{"formula": "orthorhombic PtCu₂Au₂", "sg": "#65", "xc": "r2SCAN", "interband ε2 (3 eV)": 11, "interband ε2 (5 eV)": 5.7}
{"formula": "orthorhombic SrLaRh₂Al₄", "sg": "#38", "xc": "r2SCAN", "shear modulus [GPa]": 37.7, "Young's modulus [GPa]": 96.0, "Poisson ratio": 0.27, "density [g/cm³]": 5.30, "hydrostatic bulk modulus [GPa]": 65.6, "universal anisotropy index": 0.81}
{"formula": "Fe3Al5O12", "sg": "C2/m", "xc": "r2SCAN+U", "electron mass (along b) [m_e]": 9.3}
{"formula": "monoclinic Rb₃PaNp₂Te₆", "sg": "#12", "xc": "r2SCAN+rVV10", "mean Bader basin volume (Rb) [Å³]": 29.7, "mean Bader basin volume (Pa) [Å³]": 24.7, "mean Bader basin volume (Np) [Å³]": 24.6, "mean Bader basin volume (Te) [Å³]": 49.6}
{"formula": "ramsdellite MnO2", "sg": "Pnma", "xc": "r2SCAN+U shifted to the HSE06 gap", "refractive index at long wavelengths": 2.58, "electronic permittivity": 6.64, "refractive index at 589 nm": 2.75, "birefringence at long wavelengths": 0.293, "birefringence at 589 nm": 0.323, "Abbe number": 12, "measured": "MnO2 (phase not stated): refractive index = 2.4"}
{"formula": "monoclinic WTeSe", "sg": "#12", "xc": "r2SCAN+rVV10", "electrons per atom (filled shells, Se 4p)": 4.2, "band centre from the Fermi level (filled shells, Se 4p) [eV]": -4.19}
{"formula": "tetragonal ScRu₂Sn", "sg": "#123", "case": "99Ru Mössbauer spectrum", "xc": "r2SCAN", "isomer shift against Ru metal (Ru) [mm/s]": -0.53, "quadrupole coupling (Ru) [mm/s]": -0.25, "field gradient Vzz (Ru) [×10²¹ V/m²]": -3.27, "field gradient's asymmetry (Ru)": 0.76}
{"formula": "La3Cu2Ag4", "sg": "C2/m", "xc": "r2SCAN", "electrons per atom (filled shells, La 5d)": 2.3, "band centre from the Fermi level (filled shells, La 5d) [eV]": -2.08, "electrons per atom (filled shells, La 4f)": 0.2, "band centre from the Fermi level (filled shells, La 4f) [eV]": -1.84, "electrons per atom (filled shells, Cu 3d)": 9.7, "band centre from the Fermi level (filled shells, Cu 3d) [eV]": -2.82}
{"formula": "orthorhombic CaReO₄", "sg": "#60", "xc": "r2SCAN", "electron mass (along a) [m_e]": 2.4, "electron mass (along b) [m_e]": 2.9, "electron mass (along c) [m_e]": 3.8}
{"formula": "Sc2MgAl", "sg": "Fm-3m", "xc": "r2SCAN", "shear modulus [GPa]": 47.0, "Young's modulus [GPa]": 115, "Poisson ratio": 0.22, "density [g/cm³]": 2.82, "hydrostatic bulk modulus [GPa]": 68.0, "universal anisotropy index": 2.7}
{"formula": "Chevrel-phase YMo₆Se₈", "xc": "r2SCAN", "permittivity at 633 nm (ε1)": 20, "permittivity at 633 nm (ε2)": 11}
{"formula": "rhombohedral RbUCl₆", "sg": "#166", "xc": "r2SCAN+U shifted to the HSE06 gap", "onset of direct absorption at 1 per μm [eV]": 3.76, "calculated onset above band gap [eV]": 0.28, "onset of direct absorption at 10 per μm [eV]": 4.02, "direct absorption at 589 nm [per μm]": 0.00, "efficiency of an ideal solar cell 0.5 μm thick by direct absorption [%]": 0.4}
{"formula": "monoclinic Rb₂PbTe₂", "sg": "#14", "xc": "r2SCAN+rVV10", "band centre from the valence band top (filled shells, Te 5s) [eV]": -10.14, "electrons per atom (filled shells, Te 5p)": 4.9, "band centre from the valence band top (filled shells, Te 5p) [eV]": -1.51}
{"formula": "monoclinic La₃Ag₂Sn₄", "sg": "#12", "xc": "r2SCAN", "states at Fermi level with spin-orbit coupling [per eV per atom]": 0.36}
{"formula": "LaYCu2As4", "sg": "P4mm", "xc": "r2SCAN", "density [g/cm³]": 6.87}
{"formula": "Sr5Ge2P6", "sg": "Pbam", "xc": "r2SCAN+rVV10", "mean Bader charge (Sr) [e]": 1.43, "mean Bader charge (Ge) [e]": 0.53, "mean Bader charge (P) [e]": -1.37}